{"compound": "single-silanol-terminated (101) surface of α-cristobalite SiO2 with a hydroxyl density of 4.9 nm⁻²", "system": "etch step (*O)2(*S)SiF + HF(g) + HF(g) → (*O)2SiF2 + *SH + HF(g) (HF breaking the Si-S back bond, with a second HF as the proton's relay; S in place of one of the site's O neighbours), 1.63 nm² supercell", "method": "r²SCAN+rVV10", "Si-F distance at the transition state (a bond that the reaction forms) [Å]": 1.94, "F-H distance at the transition state (a bond that the reaction forms) [Å]": 1.13, "S-H distance at the transition state (a bond that the reaction forms) [Å]": 1.59, "F-H distance at the transition state (a bond that the reaction breaks, shorter of two) [Å]": 1.15, "F-H distance at the transition state (a bond that the reaction breaks, longer of two) [Å]": 1.20, "silicon–sulfur separation in the transition state for the bond that breaks [Å]": 2.22}
{"compound": "(2×1)-reconstructed Si(100) surface with each dimer atom capped by a single Cl", "system": "etch step (*Si)2(*SiCl)Si• + SF6(g) → (*Si)2(*SiCl)SiF + SF5(g) (the dangling bond taking F from SF6), 1.18 nm² supercell", "method": "r²SCAN+rVV10", "Si-F distance at the transition state (a bond that the reaction forms) [Å]": 2.21, "fluorine–sulfur separation in the transition state for the bond that breaks [Å]": 1.79, "lower bound on the imaginary frequency of the transition state [1/cm]": 512}
{"compound": "dimerized Si0.5Ge0.5(100) with OH at the Si end and H at the Ge end of each dimer, on alternating sides of the row", "system": "etch step (*Ge)(*GeH)(*Si)Si(OH) + HF(g) + H2O(g) → (*Ge)(*GeH)(*Si)SiF + H2O(g) + H2O(g) (HF replacing OH, with H2O as the proton's relay), scission of the 1.66 Å bond at the Si center initially coordinated by one O (1.66 Å), one Si (2.36 Å) and two Ge (2.40, 2.47 Å), 1.22 nm² cell", "method": "r²SCAN+rVV10", "remark": "one random arrangement of the alloy; the saddle covers only part of the step", "Si-F distance at the transition state (a bond that the reaction forms) [Å]": 1.73, "O-H distance at the transition state (a bond that the reaction forms, shorter of two) [Å]": 0.99, "O-H distance at the transition state (a bond that the reaction forms, longer of two) [Å]": 1.42, "fluorine–hydrogen separation in the transition state for the bond that breaks [Å]": 1.87, "oxygen–hydrogen separation in the transition state for the bond that breaks [Å]": 1.08, "silicon–oxygen separation in the transition state for the bond that breaks [Å]": 1.75}
{"compound": "beta-Si3N4 (0001) surface bearing 6.0 OH and 6.0 NH per nm²", "system": "etch step (*N)2(*NH)SiF + HF(g) + NH3(g) → (*N)2SiF2···*NH2 + NH3(g) (HF adding across the Si-N back bond (to *NH), with NH3 as the proton's relay), surface unit cell of 1.50 nm²", "method": "r²SCAN+rVV10", "remark": "the surface is metastable, as it has a lower form", "interatomic Si-F distance in the activated complex (bond made by the reaction) [Å]": 1.74, "N-H distance at the transition state (a bond that the reaction forms, shorter of two) [Å]": 1.01, "N-H distance at the transition state (a bond that the reaction forms, longer of two) [Å]": 1.30, "interatomic F-H distance in the activated complex (bond cleaved by the reaction) [Å]": 2.78, "interatomic N-H distance in the activated complex (bond cleaved by the reaction) [Å]": 1.31, "lower bound on the imaginary frequency of the transition state [1/cm]": 869}
{"compound": "H/Ge(111) at a coverage of one H on every top-layer Ge atom", "system": "etch step (*Ge)SiI3 + HF(g) + H2O(g) → *GeH + H2O(g) + SiI3F(g) (HF breaking the last Si-Ge back bond, with H2O as the proton's relay), 1.25 nm² supercell", "method": "r²SCAN+rVV10", "remark": "the saddle covers only part of the step", "Si-F distance at the transition state (a bond that the reaction forms) [Å]": 1.63, "O-H distance at the transition state (a bond that the reaction forms) [Å]": 1.02, "Ge-H distance at the transition state (a bond that the reaction forms) [Å]": 2.26, "fluorine–hydrogen separation in the transition state for the bond that breaks [Å]": 2.60, "oxygen–hydrogen separation in the transition state for the bond that breaks [Å]": 1.03, "silicon–germanium separation in the transition state for the bond that breaks [Å]": 3.21}